First-principles data

## PbMg$_2$H$_6$ (P4/mmm)
DFT (PBEsol) results
mean electron effective mass: 0.37 electron masses

## TiMn$_2$Ga (Fm$\bar{3}$m), biaxially strained by +2.4% in the (001) plane, cell otherwise fixed
MACE-MPA-0 (machine-learned potential) results
energy relative to the unstrained cell: 12.53 meV/atom
mean in-plane stress, positive in tension: 5.799 GPa